r2SCAN ΔSCF on r2SCAN+rVV10 geometries predicts that a surface Hf atom (bonded to 4 F and 4 O, and to N of the adsorbate; 2.5 Å below the adsorbate-free surface's top heavy atom) beside intact adsorbed benzotriazole on fluorinated monoclinic HfO2(-111), with 18.3 F per nm² (coverage 0.76 per nm²) (remark: its lab check passed, but had no case like this; the surface is metastable, as it has a lower form; its calibration, in a metal, may not carry over; a bond of the surface opens; less sure for a transition metal in a compound) has a Hf 4f7/2 binding energy (referenced to the vacuum level of the adsorbate-free surface, calibrated to one measured line) of 24.86 eV.